Simulation summary

crystal & symmetry & case & theory & nearest-neighbour Ca–Te distance, charge state +2 [Å] & calcium displacement from the lattice site in the +2 charge state [Å] & nearest-neighbour Ca–Te distance, charge state 0 [Å] & calcium displacement from the lattice site in the 0 charge state [Å] \\
\hline
ordered Mg0.75Cd0.25Te & P-43m & Ca_Mg, an ordered alloy & DD-RSH-CAM & 2.93 & 0.80 & 3.02 & 0.02 \\